Ti₂Co₃Ir₃ (space group No. 166) / r2SCAN+SOC / theoretical band gap 0.00 eV
Ge9S9AsSe8, sheet, middle pair / r2SCAN / density of states within about 0.4 eV of the Fermi level 0.107 states/eV per atom
Cs₂Li₃GaO₄ (space group No. 72), Se incorporated on the O sublattice, substitution level 1/16 / HSE06 / lattice constant a 5.101 Å / lattice constant b 10.13 Å / lattice constant c 12.40 Å / mean distance from the doped site to its 4 nearest neighbours 2.456 Å / change in volume per atom 7.401 %
brownmillerite-type Sr₂In₂O₅, Mn incorporated on the In sublattice (6-fold site), substitution level 1/8 / r2SCAN / theoretical widest gap near the Fermi level 1.051 eV / theoretical gap between filled and empty levels 1.051 eV